DFT results

1. cubic PdCu$_{2}$Al (F$\bar{4}$3m): WC computed band gap E$_{g}$ 0.00 eV
2. orthorhombic CaAg$_{3}$Au$_{2}$ (Imm2): PET-OMAD-S (machine-learned potential) volume per atom 19.2 A^3/atom
3. tetragonal AlP (P4$_{2}$/mnm): DFT (r2SCAN) (remark: without LO-TO splitting) maximum zone-center phonon frequency (no LO-TO splitting) 467 cm^-1
4. Ti2Pt (I4/mmm): DFT (r2SCAN) density of states N(E) averaged over approximately E$_{F}$ ± 0.2 eV 0.538 states/eV per atom, mean carrier speed at the Fermi energy 5.235 10⁵ m/s
5. tetragonal Li$_{2}$MgPbSe$_{4}$ (I$\bar{4}$): HLE17 conduction-band effective mass 0.85 m0
6. tetragonal Ca$_{3}$PN$_{3}$ (P4/mmm): DFT (r2SCAN) ΔH$_{f}$ -0.85 eV per atom
7. cubic GaAl$_{3}$N$_{4}$ (P$\bar{4}$3m), +1.5% biaxial strain in the (001) plane, other dimensions held: DFT (PBEsol) energy difference ΔE with respect to the unstrained lattice 6.018 meV per atom, average in-plane stress (tensile positive) 6.206 GPa
8. rhombohedral Li$_{2}$TeI$_{6}$ (R$\bar{3}$): RS-DDH computed band gap E$_{g}$ 3.03 eV
9. Zn2SiO4 (I-42m), +0.5% uniaxial strain along [001]: hybrid DFT (HSE06) computed min. direct gap 5.159 eV; vs experiment: unstrained Zn2SiO4 (willemite, R-3): band gap 5.4 eV
10. BeCd2Zn3Te6 (P3m1): DFT (PBEsol) incompressibility 48 GPa
11. half-Heusler HfRhBi: DFT (r2SCAN) ΔH$_{f}$ -0.74 eV per atom
12. tetragonal SrRh$_{2}$GeP (I4mm): PET-OMAD-S (machine-learned potential) min. optical phonon freq. at Γ (imag. as negative) 123.4 cm^-1
13. rhombohedral TiNBr (R$\bar{3}$m), -1% uniaxial strain along [11-20]: rVV10 (remark: without LO-TO splitting) maximum zone-center phonon frequency (no LO-TO splitting) 587 cm^-1
14. chalcopyrite LiInTe$_{2}$: DFT (r2SCAN) ΔH$_{f}$ -0.78 eV per atom
15. monoclinic TiZrMoSi$_{6}$ (P2): DFT (r2SCAN) volume per atom 14.6 A^3/atom
16. tetragonal Y$_{2}$ZrAs$_{3}$ (I4/mmm): MACE-MPA-0 (machine-learned potential) (remark: without LO-TO splitting) maximum zone-center phonon frequency (no LO-TO splitting) 209 cm^-1